Computed values

Formula & Symmetry & Method & Remark & Result \\
\hline
monoclinic Ag$_6$Cu$_3$AlIn$_2$ & C2/m & DFT (PBEsol) & - & formation energy per atom -0.01 eV per atom \\
rhombohedral CaZnAsI & R$\bar{3}$m & r2SCAN+D3(BJ) & - & volume 27.1 Å3/atom \\
monoclinic CoPtNi$_4$Al$_8$ & P2/m & DFT (r2SCAN) & - & formation energy per atom -0.68 eV per atom \\
triclinic SrCaTeO$_5$ & P1 & PET-OMat-S (machine-learned potential) & without LO-TO splitting & maximum zone-center phonon frequency (no LO-TO splitting) 701 cm-1 \\